compound & space group & case & method & remark & result & experimental value \\
\hline
GdScSi4 & I-4m2 & - & r2SCAN & - & density of states within about 0.2 eV of the Fermi level 0.339 states/eV per atom; spin polarisation near the Fermi level 2.61 %; largest spin moment on one atom 6.796 μB & - \\
cubic ordered CdSe0.25S0.75 & Pm-3m, No. 221 & - & PBEsol & doubtful & density of states within about 0.2 eV of the Fermi level 0.075 states/eV per atom & - \\
C15b ZrNi5 & - & - & WC & - & density of states within about 0.2 eV of the Fermi level 1.198 states/eV per atom; spin polarisation near the Fermi level -20.38 %; largest spin moment on one atom 0.228 μB & - \\
CuMnP & P4/nmm & +2.4% uniaxial strain along [100] & PBEsol & - & density of states within about 0.2 eV of the Fermi level 0.297 states/eV per atom; largest spin moment on one atom 2.773 μB & - \\
Zr2Ir & I4/mcm & -0.5% biaxial strain in the (001) plane & r2SCAN & - & density of states within about 0.2 eV of the Fermi level 0.959 states/eV per atom; energy relative to the unstrained cell 0.962 meV/atom; mean in-plane stress, positive in tension -1.564 GPa & - \\
tetragonal Ti-Ru-Fe compound Ti2RuFe & P4/mmm, No. 123 & - & PBE & doubtful & density of states within about 0.2 eV of the Fermi level 0.343 states/eV per atom & - \\
B2 LuHg & - & - & r2SCAN & - & density of states within about 0.2 eV of the Fermi level 0.572 states/eV per atom; mean Fermi velocity 6.311 10⁵ m/s & - \\
hexagonal ZrSeTe & P-6m2, No. 187 & +2% uniaxial strain parallel to [11-20] & WC & doubtful & density of states within about 0.2 eV of the Fermi level 0.401 states/eV per atom & - \\
WMo & Ama2 & +2.4% uniaxial strain along [010], other dimensions held & TPSS & - & density of states within about 0.2 eV of the Fermi level 0.436 states/eV per atom & - \\
orthorhombic Sc2PBr & Fmmm, No. 69 & at a pressure of 3 GPa & WC & - & density of states within about 0.2 eV of the Fermi level 0.624 states/eV per atom & - \\
Hf2GaAl & Cmmm & - & r2SCAN & - & density of states within about 0.2 eV of the Fermi level 0.651 states/eV per atom; mean Fermi velocity 4.866 10⁵ m/s & - \\
Ge3C & P3m1 & -1.2% biaxial strain in the (10-10) plane & PBEsol & - & density of states within about 0.2 eV of the Fermi level 0.133 states/eV per atom; energy relative to the unstrained cell 3.477 meV/atom; mean in-plane stress, positive in tension -2.641 GPa & - \\
hexagonal TiMoS2Te2 & P-6m2, No. 187 & under biaxial strain of +1.5% in the (0001) plane, other dimensions fixed & LDA & - & density of states within about 0.2 eV of the Fermi level 0.637 states/eV per atom; largest spin moment on one atom 0.000 μB; spin polarisation near the Fermi level 17.19 % & - \\
cubic Hf-Ni-Sn compound HfNi4Sn & F-43m, No. 216 & - & PBEsol & - & density of states within about 0.2 eV of the Fermi level 0.838 states/eV per atom & - \\
rocksalt cadmium telluride & Fm-3m, No. 225 & - & PBE & - & density of states within about 0.2 eV of the Fermi level 0.427 states/eV per atom; mean Fermi velocity 5.538 10⁵ m/s & - \\
orthorhombic copper bismuth selenide (CuBiSe2) & Pmmn, No. 59 & under biaxial strain of +2.4% in the (010) plane, other dimensions fixed & PBE+D3 & - & density of states within about 0.2 eV of the Fermi level 0.275 states/eV per atom & - \\
TaWSe2S2 & - & nanosheet & r2SCAN & - & density of states within about 0.2 eV of the Fermi level 0.407 states/eV per atom & - \\
Na2PdGeO4 & P-3m1 & - & PBEsol & - & density of states within about 0.2 eV of the Fermi level 0.552 states/eV per atom & - \\
orthorhombic indium gold oxide (InAuO) & Cmme, No. 67 & under biaxial strain of -3% in the (100) plane, other dimensions fixed & PBEsol & - & density of states within about 0.2 eV of the Fermi level 0.104 states/eV per atom; energy relative to the unstrained cell 16.25 meV/atom; mean in-plane stress, positive in tension -4.434 GPa & - \\
monoclinic Cs-Bi compound Cs3Bi2 & C2/c, No. 15 & - & r2SCAN+rVV10 & - & density of states within about 0.2 eV of the Fermi level 1.178 states/eV per atom & - \\
tetragonal niobium zirconium carbide (NbZrC2) & P4/mmm, No. 123 & - & PBE & - & density of states within about 0.2 eV of the Fermi level 0.318 states/eV per atom; mean Fermi velocity 6.607 10⁵ m/s & - \\
Sr2ZrNbO6 & P4/mmm & - & PBE & - & density of states within about 0.2 eV of the Fermi level 0.217 states/eV per atom & - \\
tetragonal calcium indium silicide (CaIn2Si2) & P4mm, No. 99 & - & PBE+D3 & doubtful & density of states within about 0.2 eV of the Fermi level 0.152 states/eV per atom & - \\
trigonal hafnium titanium nitride (HfTi2N3) & P-3m1, No. 164 & - & PBE & - & density of states within about 0.2 eV of the Fermi level 0.367 states/eV per atom & - \\
ZrV2SSe5 & P3m1 & -1.2% biaxial strain in the (0001) plane & LDA & - & density of states within about 0.2 eV of the Fermi level 0.585 states/eV per atom; spin polarisation near the Fermi level 1.01 %; largest spin moment on one atom 0.576 μB & - \\
monoclinic Mo2Ti2CN & Pm, No. 6 & - & MS2 & - & density of states within about 0.2 eV of the Fermi level 0.556 states/eV per atom & - \\
Mn3AlC & Pm-3m & -2.4% uniaxial strain along [110] & rSCAN & - & density of states within about 0.2 eV of the Fermi level 0.750 states/eV per atom; spin polarisation near the Fermi level -13.88 %; largest spin moment on one atom 2.445 μB & unstrained Mn3AlC (perovskite type, Pm-3m): ordered moment 1.25 μB (for Mn) \\
cubic Ni-Rh-Al compound Ni3RhAl4 & Im-3m, No. 229 & - & r2SCAN & - & density of states within about 0.2 eV of the Fermi level 0.526 states/eV per atom & - \\
trigonal ordered Ga0.75Al0.25As0.25Sb0.75 & P3m1, No. 156 & biaxial ε∥ = +2%, (10-10) plane & PBE & - & density of states within about 0.2 eV of the Fermi level 0.039 states/eV per atom; energy relative to the unstrained cell 6.982 meV/atom; mean in-plane stress, positive in tension 1.976 GPa & - \\
cubic Cd-Ag-Sn compound CdAg2Sn & Fm-3m, No. 225 & lattice parameters set to ZnAg2Sn values & LDA & - & density of states within about 0.2 eV of the Fermi level 0.309 states/eV per atom; mean Fermi velocity 10.38 10⁵ m/s & - \\
trigonal ordered NbSSe0.5Te0.5 & P3m1, No. 156 & - & r2SCAN & - & density of states within about 0.2 eV of the Fermi level 0.964 states/eV per atom & - \\
ordered Ta0.5Nb0.5STe & - & nanosheet & PBE & - & density of states within about 0.2 eV of the Fermi level 0.821 states/eV per atom & - \\